Within DFT-r2SCAN, CsSc4Ir12Zn2Sn2 (I4/mmm) is found to have a ΔEf of -0.52 eV/atom.